Compound	Symmetry	Method	E_exf (unrelaxed layer) [meV Å⁻²]	Basal spacing of the crystal [Å]	Distance of closest approach between atoms of different layers [Å]
C12H10N2O4SZn	C2/c	r2SCAN+rVV10	59.0	7.62	2.08
orthorhombic KMgAsO₄·6H₂O	#31	r2SCAN+rVV10	192.3	6.21	1.60
FrAs2S4	P-1	r2SCAN+rVV10	58.4	9.44	2.73
monoclinic MnSbO₂At	#11	r2SCAN+rVV10	29.5	7.35	3.64
orthorhombic C₂H₆MgO₆	#61	r2SCAN+rVV10	60.4	3.55	1.78
AgBSe2	C2/c	r2SCAN+rVV10	31.2	4.21	3.27
orthorhombic C₁₂H₁₂NaO₁₂Sm	#20	r2SCAN+rVV10	240.4	15.22	1.59
triclinic BaBi₂F₁₂	#1	r2SCAN+rVV10	38.6	8.47	2.64
orthorhombic KF·2H₂O	#26	r2SCAN+rVV10	104.7	5.10	1.70
HgBe2In2Cl6	P-1	r2SCAN+rVV10	20.9	3.69	3.41
monoclinic C₅H₄MgN₂O₅	#4	r2SCAN+rVV10	75.3	6.14	1.70
C2H9N2O5PTi	P21/c	r2SCAN+U+rVV10	97.3	9.06	1.78